pristine (-111) facet of m-HfO2, surface Hf atom (bonded to 6 O, and to F of the adsorbate; 1.3 Å below the adsorbate-free surface's top heavy atom; one of 4 alike) beside the adsorbed product of the step WF6 → WF5* + F*, coverage 0.76 per nm² / r2SCAN on r2SCAN+rVV10 geometries (remark: the product may have lower forms) / ground-state Bader charge of Hf 2.67 e / Bader charge on core-ionised Hf, counting the hole's positive charge 2.82 e / range of initial-state Hf 4f7/2 core-level shifts among like atoms (max − min) 0.66 eV
HfZrO4 (Pc), C on O's site next to Sc on Hf's site, polar orthorhombic phase, Hf and Zr in alternate (001) planes, charge -1, on the O site with 2 Hf at 2.04 to 2.13 Å and 1 Zr at 2.17 Å / r2SCAN / Bader partial charge q on one hafnium atom lying 3.0 Å from the defect center 2.53 e / mean Bader charge per atom for 2 O atoms lying 3.1 Å from the defect center -1.31 e / Bader partial charge q on one zirconium atom lying 3.1 Å from the defect center 2.62 e / Bader partial charge q on one oxygen atom lying 3.5 Å from the defect center -1.32 e / Bader partial charge q on one oxygen atom lying 3.6 Å from the defect center -1.34 e / Bader partial charge q on one oxygen atom lying 3.8 Å from the defect center -1.34 e
hydroxylated m-ZrO2(001) slab with 7.5 bridge-bonded OH per nm² of surface, Hf atom (in C8H26HfN4; bonded to 4 N, and to 2 O of the surface) of reacted Hf(NMe2)4 (turned into C8H26HfN4 (with H2 from the slab, on O)), coverage 0.93 per nm² / r2SCAN on r2SCAN+rVV10 geometries (remark: other products may be lower) / ground-state Bader charge of Hf 2.49 e / Bader charge on core-ionised Hf, counting the hole's positive charge 2.52 e / core-hole-induced increase in the adsorbate's Bader electron count (overestimates CT) 0.30
W(110), with half a layer of O in threefold hollows (2×1), Hf atom (in Cl3Hf; bonded to 3 Cl, and to 2 O and W of the surface) of the adsorbed product of the step HfCl4 → HfCl3* + Cl*, coverage 0.88 per nm² / r2SCAN on r2SCAN+rVV10 geometries (remark: the product may have lower forms) / ground-state Bader charge of Hf 2.33 e / Bader charge on core-ionised Hf, counting the hole's positive charge 2.17 e / core-hole-induced increase in the adsorbate's Bader electron count (overestimates CT) 1.01
an extra Hf atom in amorphous TiSi, relaxed from the largest voids, mean over sites / r2SCAN (remark: a learned potential made the glass) / net atomic charge of Hf at its resting site from Bader analysis 1.12 e / VB(Hf), relaxed site 15.3 Å3 / magnetic moment of Hf at rest (not at a saddle point) 0 μB / distance from Hf to its nearest neighbor at rest 2.63 angstrom
hydroxylated wurtzite ZnO(10-10), with 3.0 terminal OH, 3.0 bridging OH and 3.0 H2O per nm², Hf atom (in C6H18HfN3; bonded to 3 N, and to 2 O of the surface) of the adsorbed product of the step O-H* + Hf(NMe2)4 → O-Hf(NMe2)3* + HNMe2, coverage 0.75 per nm² / r2SCAN on r2SCAN+rVV10 geometries (remark: the product may have lower forms) / ground-state Bader charge of Hf 2.44 e / Bader charge on core-ionised Hf, counting the hole's positive charge 2.47 e / core-hole-induced increase in the adsorbate's Bader electron count (overestimates CT) 0.24
clean AlN(10-10), Hf atom (bonded to 4 N, and to 2 N of the surface) of intact adsorbed Hf(NEtMe)4, coverage 0.59 per nm² / r2SCAN on r2SCAN+rVV10 geometries (remark: partly dissociated, with a bond stretched by over 18%; at best metastable, as a reacted form is lower) / ground-state Bader charge of Hf 2.42 e / Bader charge on core-ionised Hf, counting the hole's positive charge 2.34 e / core-hole-induced increase in the adsorbate's Bader electron count (overestimates CT) 0.45
ScAl (Pm-3m), hafnium diffusing by the vacancy mechanism, on Sc's site, paired with a vacancy of Sc / r2SCAN / net atomic charge of Hf from Bader analysis, lowest-energy state 0.57 e / Hf magnetic moment in the lowest-energy configuration 0 μB / ground-state relaxation volume -12.3 Å3 / shortest Hf-Al distance in the lowest-energy state 2.88 angstrom / shortest Hf-Sc distance in the lowest-energy state 3.29 angstrom
hafnium interstitial in amorphous Ru50Zr50, relaxed from the largest voids, mean over sites / r2SCAN (remark: a learned potential made the glass) / net atomic charge of Hf at its resting site from Bader analysis 1.10 e / VB(Hf), relaxed site 15.9 Å3 / magnetic moment of Hf at rest (not at a saddle point) 0 μB / distance from Hf to its nearest neighbor at rest 2.57 angstrom
zircon-type HfSiO4, phosphorus replacing silicon complexed with an interstitial hydrogen atom (P_Si–H_i), charge 0 / r2SCAN / Bader partial charge q on one hafnium atom lying 3.1 Å from the defect center 2.73 e / Bader partial charge q on one hafnium atom lying 3.5 Å from the defect center 2.73 e / mean Bader charge per atom for 2 O atoms lying 3.7 Å from the defect center -1.48 e / Bader partial charge q on one oxygen atom lying 3.8 Å from the defect center -1.48 e / Bader partial charge q on one oxygen atom lying 4.0 Å from the defect center -1.48 e / Bader partial charge q on one hafnium atom lying 4.5 Å from the defect center 2.74 e
hafnium interstitial in amorphous Ru72B28, relaxed from the largest voids, mean over sites / r2SCAN (remark: a learned potential made the glass) / net atomic charge of Hf at its resting site from Bader analysis 1.74 e / VB(Hf), relaxed site 11.8 Å3 / magnetic moment of Hf at rest (not at a saddle point) 0 μB / distance from Hf to its nearest neighbor at rest 2.50 angstrom
one Hf atom on free-standing monolayer 1H-MoTe2 with one Te vacancy in the upper face, where it lands from below / r2SCAN+rVV10 / net Bader charge of Hf 1.30 e / atomic moment of hafnium by Hirshfeld analysis 0.00 μB / net spin moment 0.0 μB / shortest Hf-Mo distance 2.73 angstrom / shortest Hf-Te distance 2.98 angstrom
sandwich of non-crystalline HfO2 between TaN(001) slabs (oxygen content raised by 4.8 atoms per nm²), Hf atom (bonded to 5 O at 2.01 to 2.07 Å; bonded to the added O; 2.8 Å into the amorphous HfO2 from the electrode's outer plane) at O on N's site (0.9 Å outside the electrode's outer plane) in a stack / r2SCAN (remark: one small model of the interface; the stack has a lower, rebuilt form) / ground-state Bader charge of Hf 2.70 e / screening charge (electrons gained) on the core-hole atom in bands within roughly 1 eV of EF 0.39
clean (001) face of TiSi2 in the C54 structure, Hf atom (in C6H18HfN3; bonded to 3 N, and to 2 Si of the surface) of reacted HfCp(NMe2)3 (split into C6H18HfN3 (on Si and Ti) and C5H5 (on Ti)), coverage 0.64 per nm² / r2SCAN on r2SCAN+rVV10 geometries (remark: the thin slab distorts; the surface is metastable, as it has a lower form; other products may be lower) / ground-state Bader charge of Hf 1.98 e / Bader charge on core-ionised Hf, counting the hole's positive charge 1.54 e / core-hole-induced increase in the adsorbate's Bader electron count (overestimates CT) 1.27
corundum (Al2O3), germanium replacing aluminum complexed with hafnium replacing aluminum (Ge_Al–Hf_Al), charge -2, atom: Hf with 6 O at 1.98 to 2.21 Å, part of the defect / r2SCAN / ground-state Bader charge of Hf 2.43 e